First-principles data

According to revTPSS, HgCd2SeTe2 in Imm2, no. 44 (remark: doubtful: the gap is so narrow that the bands may be inverted) has a harmonic mean of the directional hole effective masses of 0.078 m0. According to mBEEF, Cd3BeSeTe3 in Amm2, no. 38 has a harmonic mean of the directional hole effective masses of 0.273 m0. At the DFT (LDA) level, ordered CuIn0.5Al0.5Se0.5S1.5 in P1, no. 1 shows a harmonic mean of the directional hole effective masses of 0.379 m0. At the HSEsol level, Li2BeCl4 in I-42m, no. 121 (remark: doubtful) shows a harmonic mean of the directional hole effective masses of 2.805 m0. According to DFT (r2SCAN), Na2SnCl4F2 in C2/m (remark: doubtful) has a harmonic mean of the directional hole effective masses of 2.127 m0. According to DFT (r2SCAN), NaN3 in I4/mcm has a harmonic mean of the directional hole effective masses of 1.499 m0. According to rSCAN, MgNaSb in F-43m, no. 216 has a harmonic mean of the directional hole effective masses of 0.280 m0. According to DFT-PBEsol, CaGeTe2 in R-3m, no. 166 has a harmonic mean of the directional hole effective masses of 0.784 m0, a polycrystalline shear modulus in the Voigt-Reuss-Hill approximation of 29.73 GPa, a Young's modulus (Voigt–Reuss–Hill average) of 73.70 GPa, an elastic constant C11 of 82.87 GPa and an elastic constant C12 of 20.22 GPa. According to rVV10, AlScIn2N4 in Cmmm (remark: doubtful) has a harmonic mean of the directional hole effective masses of 0.465 m0. According to DFT-PBEsol, KLi2AsS4 in I-42m (remark: doubtful: two programs disagree under PBEsol) has a harmonic mean of the directional hole effective masses of 2.242 m0. According to rMS-RPBEl, ZnCd2MgSO3 in Pm, no. 6 has a harmonic mean of the directional hole effective masses of 0.489 m0. According to LAK, ordered Mg0.25Zn0.25Cd0.5Te0.5Se0.5 in Cm, no. 8 has a harmonic mean of the directional hole effective masses of 0.333 m0. At the DFT (r2SCAN) level, strontium pyrotantalate in C2/m, no. 12 (remark: doubtful) shows a harmonic mean of the directional hole effective masses of 1.753 m0. At the SCAN level, MgCd4Te5 in I-4m2 shows a harmonic mean of the directional hole effective masses of 0.256 m0. At the PBEsol+D3(BJ) level, SrMg2SbBi in P3m1, no. 156 shows a harmonic mean of the directional hole effective masses of 0.168 m0. According to DFT-PBEsol, AlGa2P2Sb in I-4m2, no. 119 has a harmonic mean of the directional hole effective masses of 0.163 m0, a polycrystalline shear modulus in the Voigt-Reuss-Hill approximation of 40.96 GPa, a Young's modulus (Voigt–Reuss–Hill average) of 103.3 GPa, an elastic constant C11 of 137.7 GPa and an elastic constant C12 of 28.47 GPa. At the hybrid DFT (HSE06) level, CdBeGeSO3 in P1, no. 1 (remark: doubtful) shows a harmonic mean of the directional hole effective masses of 1.915 m0. At the hybrid DFT (HSE06) level, CdAu2SiSe2Te2 in Fmm2, no. 42 (remark: doubtful) shows a harmonic mean of the directional hole effective masses of 0.114 m0. At the DFT-PBEsol level, Be4CsP2As in P4/mmm, no. 123 (remark: doubtful: the gap is so narrow that the bands may be inverted) shows a harmonic mean of the directional hole effective masses of 0.287 m0. At the HISS level, Cs3CuF6 in P-1 (remark: doubtful) shows a harmonic mean of the directional hole effective masses of 1.609 m0. According to PBEsol+SOC, PtZrGe in F-43m, no. 216 has a harmonic mean of the directional hole effective masses of 0.352 m0. At the vdW-DF3-opt2 level, Ca2Au2SeTeF2 in P4mm (remark: doubtful: the gap is so narrow that the bands may be inverted) shows a harmonic mean of the directional hole effective masses of 0.829 m0. At the r²SCAN+SOC level, Ga5InP4As2 in P1, no. 1 shows a harmonic mean of the directional hole effective masses of 0.203 m0. At the DFT (r2SCAN) level, LiAl3As2Se2 in P-4m2 shows a harmonic mean of the directional hole effective masses of 0.470 m0.